Simulation summary

compound	symmetry	system	theory	result	experiment
wolframite-type MgWO4	P2/c	-	r2SCAN+U	ΔEf -2.60 eV per atom	formation enthalpy -1515.9 kJ/mol (298.15 K, emf)
hexagonal PtPdLi4	P6/mmm, #191	-	r2SCAN	bandwidth of hyperbolic dispersion 0.00 eV; CIELAB chroma C*ab 2; L* colour parameter 81; red–green coordinate a* -1; b* -2; smallest principal plasma frequency ħω_p 4.14 eV	-
rhombohedral PtCuTe3	R3m, #160	-	optB86b-vdW	mean atomic volume 25.1 Å³ per atom	-
hexagonal In2Pt3Sr	P6mm, #183	-	r2SCAN	energy above the lowest-energy combination of other phases 4 meV/atom; D(EF) 0.25 per eV per atom	-
CaZnAl3	I4mm	-	r2SCAN	ρ_calc 3.14 g/cm³; energy above the lowest-energy combination of other phases -23 meV/atom; cohesion energy 3.18 eV per atom; D(EF) 0.21 per eV per atom	-
NaInSnTe4	I-4	-	r2SCAN+rVV10	ΔEf -0.47 eV per atom	-
SrSbF	P4/nmm	-	r2SCAN, for the best-conducting or the mean polarisation	photon energy at which the imaginary part of the interband dielectric function reaches 1 (highest-conductivity polarization or polarization average) 0.65 eV; ħω_p of the lowest plasmon (most conductive polarisation or polarisation average) 7.26 eV	-
rhombohedral AcLi2RbF6	R32, #155	treated as non-magnetic	r2SCAN	mean atomic volume 12.2 Å³ per atom	-